Computed values

| compound | space group | case | theory | energy of substitution [eV] |
|---|---|---|---|---|
| TaFeCo4 | F-43m | Sc substitutional on Ta, 1 in 4 | PBEsol | -0.08 |